Formula & Symmetry & System & Method & Remark & Result \\
\hline
WTaS$_2$Se$_2$ & P3m1 & neutral v$_{Ta}$ center, supercell size: 24 atoms, reference: pure elements & DFT-LDA & doubtful: it includes the strain energy of another functional's geometry & ΔE$_f$ 4.61 eV \\
β-Si$_3$N$_4$ & P6$_3$/m & neutral v$_{Si}$ center, 28-atom host supercell & r²SCAN & - & average outward movement of the atoms coordinating the defect site 0.132 Å; maximum change in position of a host atom 0.219 Å \\
ZrGeTe$_4$ & Cmc2$_1$ & (110)-oriented surface, d$_{slab}$ = 11.5 Å & GGA-PBEsol & - & electron affinity 4.28 eV \\
SnGeCSi$_9$ & Cm & - & PET-OMAD-S (machine-learned potential) & - & transverse wave speed c$_T$ in a polycrystalline solid 3.847 km/s; θ$_D$ from elastic constants 474.9 K \\
GeSiO$_4$ & Cmmm & neutral Ge$_{Si}$ center, 24-atom supercell at -1.5% (001) epitaxial strain, {001} in tetragonal indexing & GGA-PBEsol & - & average outward movement of the atoms coordinating the defect site 0.066 Å; maximum change in position of a host atom 0.079 Å \\
Cu$_6$SbAsSe$_8$ & Amm2 & - & GGA-PBEsol & - & atomic volume 21.7 Å³/atom \\
AlGa$_4$As$_4$Sb & Imm2 & - & GGA-PBE & - & lowest optical phonon frequency at Γ (imaginary shown as negative) 47.96 1/cm \\
Si3C2Ge & I-4m2 & - & PET-OMAD-S (machine-learned potential) & - & K$_0$ 151 GPa \\
Bi$_3$AlGa$_2$ & I$\bar{4}$m2 & - & GGA-PBEsol & - & atomic volume 31.8 Å³/atom \\
Ba$_3$P$_4$ & Fdd2 & (010)-oriented surface, d$_{slab}$ = 18.3 Å & r²SCAN & - & E$_{surf}$ 0.52 J/m² \\
Cu3Sn & P63/mmc & - & vdW-DF-cx & - & electronic density of states near the Fermi level (within about 0.2 eV) 0.246 states/eV per atom \\
Ta$_2$HfC$_3$ & Immm & - & r²SCAN & - & theoretical band-gap energy 0.00 eV \\
Ni$_2$CoSi$_6$ & P$\bar{3}$m1 & (10$\bar{1}$0)-oriented surface, d$_{slab}$ = 13.1 Å & GGA-PBEsol & - & electronic density of states near the Fermi level (within about 0.2 eV) 0.278 states/eV per atom \\
MgCd2Te3 & P3m1 & Sb substituting for Te (next to 4 Cd), 1 in 12 & GGA-PBE & - & unit-cell parameter a 4.633 Å; c lattice constant 11.48 Å; avg. dopant–NN distance (4 neighbors) 2.816 Å; relative change in mean atomic volume -0.217 % \\
Bi$_2$AgIrLu$_2$ & R3m & - & GGA-PBEsol & - & unit-cell parameter a 4.682 Å; c lattice constant 22.87 Å \\
Ge$_5$SSe$_2$Te$_2$ & Cm & (010)-oriented surface, d$_{slab}$ = 6.0 Å & GGA-PBEsol & doubtful: the cell's symmetry or starting geometry may have kept it from a lower structure & E$_{surf}$ 0.42 J/m² \\
AlNi & R$\bar{3}$m & (11$\bar{2}$0)-oriented surface, d$_{slab}$ = 4.1 Å & GGA-PBE & - & E$_{surf}$ 1.77 J/m² \\
Bi$_2$OS$_2$ & - & P$_{S}$ center (1-fold site) in a sheet, doped with 12.5% phosphorus & r²SCAN & doubtful & work function φ 5.27 eV \\
RuWP$_2$ & Pmn2$_1$ & - & PET-MAD-S 1.6 (machine-learned potential) & - & lowest optical phonon frequency at Γ (imaginary shown as negative) 96.29 1/cm \\
Ga3Sc2AlP3N3 & Cm & - & MACE-MPA-0 (machine-learned potential) & - & E$_f$ -0.80 eV atom⁻¹ \\
Hg$_4$MgTe$_5$ & I$\bar{4}$m2 & - & GGA-PBEsol & - & atomic volume 34.4 Å³/atom \\
InZnScO$_4$ & R3m & neutral v$_{Zn}$ center, 28-atom host supercell & r²SCAN & - & average outward movement of the atoms coordinating the defect site 0.266 Å; maximum change in position of a host atom 0.334 Å \\
GeSiC & P3m1 & - & PET-OMAD-S (machine-learned potential) & - & atomic volume 14.0 Å³/atom \\
Mo$_8$VTaGe$_3$Si$_3$ & C2 & - & PET-OMat-S (machine-learned potential) & - & arithmetic mean of the Voigt and Reuss shear moduli 109.2 GPa; polycrystalline Young's modulus (Hill) 280.3 GPa; frequency of the highest optical mode at Γ in the computed cell 412.7 1/cm; mixing energy relative to V$_2$Mo$_8$Ge$_3$Si$_3$ and Ta$_2$Mo$_8$Ge$_3$Si$_3$ in the C2 structure -2.352 meV per atom; Poisson's ratio from the Hill-averaged bulk and shear moduli 0.283; longitudinal wave speed c$_L$ in a polycrystal 6.291 km/s \\